The neutral V$_{N}$ defect in cubic Zr$_4$Zn$_2$N (space group Fd$\bar{3}$m) (N-rich) was studied in DFT (r2SCAN), where its unrelaxed defect formation energy equals 4.88 eV and its ΔM$_{tot}$ equals 0.0 μB.
A dilute solid solution of manganese in ω-hafnium was studied in DFT (r2SCAN) (remark: it replaces Hf), where its impurity solution energy relative to its pure element equals 0.32 eV, its ΔV equals -5.2 Å³ per solute atom and its magnetic moment m of the solute equals 3.9 μB.